First-principles data

B2 RhIn, Si dopant on a Rh site (Si_Rh), sublattice concentration 1/16 / SG4 / electronic DOS in a window of about ±0.4 eV centered on the Fermi energy: 0.480 states/eV per atom